Computed values

Q: What does DFT-PBE give for a (112̄0)-oriented surface of GeSi₂Sn (P3m1) (H-capped slab of thickness 8.2 Å)?
A: The computed direct gap E_g,dir is 1.717 eV.

Task: estimate the HSEsol result for CuPt-ordered GaInSb₂ (R3m).
Answer: computed band-gap energy 0.00 eV
As measured, Ga0.5In0.5Sb (alloy, F-43m) has a band gap of 0.43 eV.

Q: What does MACE-MPA-0 (machine-learned potential) give for a (100)-oriented surface of AlIn₂N₅Sc₂ (C2/m) (film 9.1 angstroms in thickness)?
A: The surface energy is 1.86 J/m².

Q: What does DFT-PBEsol give for Al₃AsGa₂P₄ (R3m)?
A: The min. optical phonon freq. at Γ (imag. as negative) is 54.00 1/cm.